Simulation summary

| Formula | Symmetry | Functional | Result |
|---|---|---|---|
| lanthanum metal (La) | P4$_1$32, No. 213 | r2SCAN+rVV10 | largest site-resolved magnetic moment 0.12 μ_B; μ_0M_s 0.04 T; Fermi-level spin polarization magnitude 7 %; ferromagnetic stabilization energy relative to the lowest competing magnetic order 28 meV per magnetic atom |
| Zr$_2$Y$_2$Ba$_3$Si$_{16}$N$_{28}$ | Pm, No. 6 | r2SCAN | magnetic moment 0.00 μB per atom |